[r2SCAN] (110)-oriented Be2LiBO4 surface in I-42m: surface energy = 1.2 J/m²
[r2SCAN] (331)-oriented Re2WTi surface in Fm-3m: surface energy = 3.6 J/m²
[PBEsol] (001)-oriented Cd4AgO4 surface in I4/m: surface energy = 0.3 J/m²
[r2SCAN] Zr5Cu4 in I4/mmm, (105) surface: surface energy = 1.9 J/m²
[r2SCAN] (010)-oriented LaB3O6 surface in P2_1/c: surface energy = 0.8 J/m²
[r2SCAN] (11-22)-oriented SnBa2 surface in P6_3/mmc (remark: perhaps lowered by a distortion): surface energy = 0.5 J/m²
[r2SCAN] Zn3BeS4 in P-43m, (331) surface: surface energy = 0.8 J/m²
[r2SCAN] (100)-oriented Ga2MoTa8Hf surface in Cccm: surface energy = 2.5 J/m²
[r2SCAN] (101)-oriented Pt16Pd4As5Se11 surface in P1: surface energy = 0.9 J/m²
[r2SCAN] AlSi2As in R3m, (01-12) surface (remark: may be polar): surface energy = 1.2 J/m²
[r2SCAN] (411)-oriented pyrochlore Ti2Bi2O7 surface (remark: perhaps lowered by a distortion): surface energy = 1.0 J/m²
[r2SCAN] Bi3Ti3O11 in P2/c, (001) surface: surface energy = 0.7 J/m²
[r2SCAN] (10-11)-oriented SrGe4O9 surface in P321 (remark: may be polar): surface energy = 1.2 J/m²
[r2SCAN] (21-1)-oriented TaTiO3N surface in P2_1/c: surface energy = 1.1 J/m²
[r2SCAN+rVV10] (102)-oriented Sm2Hg2W3O16S surface in P1: surface energy = 0.6 J/m²
[r2SCAN+rVV10] Ag2ZnSnS4 in I-42m, (001) surface: surface energy = 0.5 J/m²
[PBEsol] (01-12)-oriented Be3Ni2Si surface in P-3m1, spin-unpolarized: surface energy = 1.9 J/m²
[r2SCAN] (021)-oriented GaLaGeO5 surface in Pbam: surface energy = 1.0 J/m²
[r2SCAN] (0001)-oriented Be2Ti2C3 surface in R-3m: surface energy = 1.7 J/m²
[r2SCAN] (102)-oriented PtTa4P surface in P4/mcc: surface energy = 2.4 J/m²
[r2SCAN+rVV10] (112)-oriented Mg2NaK3Si2O8 surface in P-4: surface energy = 1.1 J/m²
[r2SCAN] (010)-oriented NbBiO4 surface in C2/c: surface energy = 0.5 J/m²
[r2SCAN] NbO2 in P21/c, (011) surface: surface energy = 1.1 J/m²
[r2SCAN+rVV10] (10-11)-oriented SnZnCaP2 surface in P6_3mc (remark: may be polar): surface energy = 0.9 J/m²
[r2SCAN+rVV10] (210)-oriented ZnMg3O4 surface in Pm-3m: surface energy = 1.9 J/m²
[r2SCAN] (101)-oriented InPb2TlSe4 surface in C2/m: surface energy = 0.2 J/m²
[r2SCAN] (0001)-oriented In2Sc2Te3Se surface in R3m: surface energy = 0.1 J/m²
[r2SCAN] (114)-oriented Fe2Li2KRb3F12 surface in P4/nmm: surface energy = 0.5 J/m²
[r2SCAN+rVV10] (001)-oriented TiZrIn4Se10 surface in P1 (remark: may be polar): surface energy = 0.4 J/m²
[r2SCAN] Pt5HgZn4 in P4/mmm, (001) surface, another cut: surface energy = 1.2 J/m²
[r2SCAN] CsTlZnSiTe4 in Fdd2, (013) surface (remark: perhaps lowered by a distortion): surface energy = 0.2 J/m²
[PBEsol] (0001)-oriented SnNb2Sc2C3 surface in P6_3/mmc: surface energy = 1.7 J/m²